| crystal | symmetry | system | method | remark | result |
|---|---|---|---|---|---|
| Nb6CN2 | #162 | - | rev-vdW-DF2 | - | D(E) averaged from about 0.2 eV below to about 0.2 eV above EF 0.364 states/eV per atom |
| Ti3MoCu2(101) | #123 | film 11.8 angstroms in thickness | r2SCAN+SOC | - | D(E) averaged from about 0.2 eV below to about 0.2 eV above EF 1.186 states/eV per atom |
| MgRu2Sn2 | P4/mbm | (100) surface, 7.4 Å film | TM | - | D(E) averaged from about 0.2 eV below to about 0.2 eV above EF 1.077 states/eV per atom |
| TiPtAu | - | (001)-oriented film, ca. 8 Å thick, in the ordered crystal's own setting, outermost Au sites occupied by Zn | r2SCAN meta-GGA | - | D(E) averaged from about 0.2 eV below to about 0.2 eV above EF 0.581 states/eV per atom |
| V2RhC(11-20) | #160 | film 4.3 angstroms in thickness | DFT (PBEsol) | - | D(E) averaged from about 0.2 eV below to about 0.2 eV above EF 1.131 states/eV per atom |
| Nb2Sn | #139 | - | DFT-LDA | - | D(E) averaged from about 0.2 eV below to about 0.2 eV above EF 0.487 states/eV per atom; Fermi velocity averaged over the Fermi surface 4.511 10⁵ m/s |
| Nb4V2C3 | - | (10-10)-oriented film, film thickness ca. 9 Å, Miller–Bravais indices {11-20} in the hexagonal parent, W substitution at the outermost Nb positions | DFT (PBEsol) | - | D(E) averaged from about 0.2 eV below to about 0.2 eV above EF 0.712 states/eV per atom; degree of spin polarisation around EF -1.93 %; maximum local spin moment 0.440 μB |
| In8Sn3(110) | #12 | film 13.0 angstroms in thickness | r2SCAN meta-GGA | doubtful | D(E) averaged from about 0.2 eV below to about 0.2 eV above EF 0.424 states/eV per atom |